Crystal  Symmetry  System  Theory  Result
tetragonal GdFeSi  No. 129  wavelength: 633, thickness: 10  DFT-r2SCAN  lowest principal plasma energy 2.34 eV; reflectivity at 633 nm 48 %; −ε′/ε″ (633 nm) 0.00; CIELAB L* 73; red–green coordinate a* 1; CIELAB b* 3
orthorhombic CsZr₂Se₆  No. 71  wavelength: 633, thickness: 10  DFT-r2SCAN  lowest principal plasma energy 0.06 eV; reflectivity at 633 nm 37 %; −ε′/ε″ (633 nm) 0.00; CIELAB L* 65; red–green coordinate a* 2; CIELAB b* 12
monoclinic KAgCuO₄  No. 12  wavelength: 633, thickness: 10  DFT-r2SCAN  lowest principal plasma energy 0.25 eV; energy width ΔE of the transparent range above the lowest plasmon resonance 1.54 eV; reflectivity at 633 nm 15 %; −ε′/ε″ (633 nm) 0.00; CIELAB L* 51; red–green coordinate a* 1
PtAuAl3  P3m1  wavelength: 633, thickness: 10  r2SCAN+rVV10  lowest principal plasma energy 4.08 eV; reflectivity at 633 nm 46 %; −ε′/ε″ (633 nm) 0.00; CIELAB L* 76; red–green coordinate a* -3; CIELAB b* 1